[r2SCAN] hexagonal Y3PdAl3Sn2 (P-62m): number of 5s electrons per tin atom in filled states = 1.2, occupied Sn 5s band center relative to the Fermi level = -8.19 eV, number of 5p electrons per tin atom in filled states = 3.0, occupied Sn 5p band center relative to the Fermi level = -2.96 eV
[r2SCAN] Ta3CrGa2C2 (P3m1): number of 5d electrons per tantalum atom in filled states = 3.9, occupied Ta 5d band center relative to the Fermi level = -3.65 eV, number of 3d electrons per chromium atom in filled states = 5.0, occupied Cr 3d band center relative to the Fermi level = -2.58 eV, number of 4s electrons per gallium atom in filled states = 1.1, occupied Ga 4s band center relative to the Fermi level = -6.71 eV
[r2SCAN+rVV10] orthorhombic Mo2SBr2 (Cmcm): number of 4d electrons per molybdenum atom in filled states = 5.1, VBM-referenced center of mass of the occupied Mo 4d partial DOS = -2.85 eV, number of 3p electrons per sulfur atom in filled states = 4.4, VBM-referenced center of mass of the occupied S 3p partial DOS = -4.42 eV, number of 4p electrons per bromine atom in filled states = 5.2, VBM-referenced center of mass of the occupied Br 4p partial DOS = -4.18 eV
[r2SCAN] hexagonal Zr3Rh2IrGa3 (P-62m): number of 4d electrons per zirconium atom in filled states = 2.9, occupied Zr 4d band center relative to the Fermi level = -2.54 eV, number of 4d electrons per rhodium atom in filled states = 8.3, occupied Rh 4d band center relative to the Fermi level = -3.01 eV, number of 5d electrons per iridium atom in filled states = 8.0, occupied Ir 5d band center relative to the Fermi level = -3.00 eV
[r2SCAN+rVV10] C14H14BrFO (P1): number of 4p electrons per bromine atom in filled states = 5.0, VBM-referenced center of mass of the occupied Br 4p partial DOS = -2.57 eV, number of 2p electrons per fluorine atom in filled states = 5.2, VBM-referenced center of mass of the occupied F 2p partial DOS = -5.98 eV
[r2SCAN+rVV10] LaAc2ThP4 (P2/m): number of 6d electrons per thorium atom in filled states = 2.5, number of 5f electrons per thorium atom in filled states = 0.5, occupied Th 5f band center relative to the Fermi level = -2.06 eV, number of 3p electrons per phosphorus atom in filled states = 3.8, occupied P 3p band center relative to the Fermi level = -2.47 eV
[r2SCAN] Ba2Pt3AuSi4 (P-4m2): number of 5p electrons per barium atom in filled states = 6.0, occupied Ba 5p band center relative to the Fermi level = -12.91 eV, number of 5d electrons per platinum atom in filled states = 9.0, occupied Pt 5d band center relative to the Fermi level = -3.74 eV, number of 5d electrons per gold atom in filled states = 9.6, occupied Au 5d band center relative to the Fermi level = -5.38 eV
[r2SCAN] tetragonal Hf3Pt12Au (P4/mmm): number of 5d electrons per hafnium atom in filled states = 2.9, occupied Hf 5d band center relative to the Fermi level = -3.92 eV, number of 5d electrons per platinum atom in filled states = 9.0, occupied Pt 5d band center relative to the Fermi level = -3.51 eV, number of 5d electrons per gold atom in filled states = 9.7, occupied Au 5d band center relative to the Fermi level = -4.20 eV
[r2SCAN+rVV10] monoclinic C6H10N8O12Sr (C2/c): number of 1s electrons per hydrogen atom in filled states = 0.4, VBM-referenced center of mass of the occupied H 1s partial DOS = -6.68 eV
[r2SCAN] orthorhombic Nb5Ru6Sn (Immm): number of 4d electrons per niobium atom in filled states = 4.0, occupied Nb 4d band center relative to the Fermi level = -2.93 eV, number of 4d electrons per ruthenium atom in filled states = 7.3, occupied Ru 4d band center relative to the Fermi level = -2.89 eV, number of 5s electrons per tin atom in filled states = 1.2, occupied Sn 5s band center relative to the Fermi level = -9.02 eV
[r2SCAN] tetragonal TaPd6In (P4/mmm): number of 5p electrons per indium atom in filled states = 1.9, occupied In 5p band center relative to the Fermi level = -4.04 eV
[r2SCAN+U] CrSnO2 (R-3m): number of 3d electrons per chromium atom in filled states = 4.1, occupied Cr 3d band center relative to the Fermi level = -3.63 eV, number of 5s electrons per tin atom in filled states = 1.5, occupied Sn 5s band center relative to the Fermi level = -6.73 eV, number of 5p electrons per tin atom in filled states = 1.9, occupied Sn 5p band center relative to the Fermi level = -4.73 eV
[r2SCAN] orthorhombic magnesium chromate (MgCrO4) (Cmcm): number of 3d electrons per chromium atom in filled states = 3.9, VBM-referenced center of mass of the occupied Cr 3d partial DOS = -3.79 eV, number of 2p electrons per oxygen atom in filled states = 4.8, VBM-referenced center of mass of the occupied O 2p partial DOS = -2.24 eV
[r2SCAN] monoclinic K2Os3O5Cl7 (C2/c): number of 3p electrons per potassium atom in filled states = 6.0, occupied K 3p band center relative to the Fermi level = -12.77 eV, number of 5d electrons per osmium atom in filled states = 5.6, occupied Os 5d band center relative to the Fermi level = -4.43 eV, number of 2p electrons per oxygen atom in filled states = 4.7, occupied O 2p band center relative to the Fermi level = -5.46 eV
[r2SCAN] BaAuIn (P-62m): number of 5p electrons per indium atom in filled states = 2.5, occupied In 5p band center relative to the Fermi level = -2.14 eV
[r2SCAN+U] Rb2CrF6 (Fm-3m): number of 4p electrons per rubidium atom in filled states = 6.0, VBM-referenced center of mass of the occupied Rb 4p partial DOS = -7.91 eV, number of 3d electrons per chromium atom in filled states = 3.7, VBM-referenced center of mass of the occupied Cr 3d partial DOS = -3.25 eV, number of 2p electrons per fluorine atom in filled states = 5.6, VBM-referenced center of mass of the occupied F 2p partial DOS = -2.87 eV
[r2SCAN+U] monoclinic Cs5PuO6 (C2/m): number of 5p electrons per cesium atom in filled states = 5.9, VBM-referenced center of mass of the occupied Cs 5p partial DOS = -7.74 eV, number of 6d electrons per plutonium atom in filled states = 1.7, VBM-referenced center of mass of the occupied Pu 6d partial DOS = -2.52 eV, number of 5f electrons per plutonium atom in filled states = 4.7, VBM-referenced center of mass of the occupied Pu 5f partial DOS = -1.45 eV
[r2SCAN] monoclinic Ca3Pt3Ge (C2/m): number of 5d electrons per platinum atom in filled states = 9.3, occupied Pt 5d band center relative to the Fermi level = -3.13 eV, number of 4s electrons per germanium atom in filled states = 1.6, occupied Ge 4s band center relative to the Fermi level = -8.97 eV, number of 4p electrons per germanium atom in filled states = 3.1, occupied Ge 4p band center relative to the Fermi level = -3.74 eV
[r2SCAN] tetragonal Ce2Fe2O3S2 (I4/mmm): number of 2p electrons per oxygen atom in filled states = 4.8, occupied O 2p band center relative to the Fermi level = -4.79 eV, number of 3p electrons per sulfur atom in filled states = 4.8, occupied S 3p band center relative to the Fermi level = -3.90 eV
[r2SCAN] orthorhombic Sr2CaTi3O9 (Fmm2): number of 3d electrons per titanium atom in filled states = 2.0, VBM-referenced center of mass of the occupied Ti 3d partial DOS = -3.27 eV, number of 2p electrons per oxygen atom in filled states = 5.1, VBM-referenced center of mass of the occupied O 2p partial DOS = -2.19 eV
[r2SCAN] triclinic Sc13Sn2 (P-1): number of 3d electrons per scandium atom in filled states = 1.8, occupied Sc 3d band center relative to the Fermi level = -0.96 eV, number of 5s electrons per tin atom in filled states = 1.4, occupied Sn 5s band center relative to the Fermi level = -7.86 eV, number of 5p electrons per tin atom in filled states = 3.5, occupied Sn 5p band center relative to the Fermi level = -2.57 eV
[r2SCAN] hexagonal Y3FeAl3Ge2 (P-62m): number of 4d electrons per yttrium atom in filled states = 2.2, occupied Y 4d band center relative to the Fermi level = -2.42 eV, number of 3d electrons per iron atom in filled states = 6.9, occupied Fe 3d band center relative to the Fermi level = -1.94 eV, number of 3p electrons per aluminum atom in filled states = 2.2, occupied Al 3p band center relative to the Fermi level = -3.15 eV
[r2SCAN+U] monoclinic Cu5O2(SeO3)2Cl2 (P2_1/c): number of 2p electrons per oxygen atom in filled states = 5.0, VBM-referenced center of mass of the occupied O 2p partial DOS = -3.47 eV
[r2SCAN] rhombohedral NaPb2GaO6 (R3): number of 6s electrons per lead atom in filled states = 1.0, VBM-referenced center of mass of the occupied Pb 6s partial DOS = -6.58 eV, number of 6p electrons per lead atom in filled states = 0.9, VBM-referenced center of mass of the occupied Pb 6p partial DOS = -2.85 eV, number of 4s electrons per gallium atom in filled states = 0.5, VBM-referenced center of mass of the occupied Ga 4s partial DOS = -5.00 eV